Calculated properties

Task: estimate the r2SCAN+U result for O12V5 [P2_1/c].
Answer: shear modulus 34 GPa and Young's modulus 83 GPa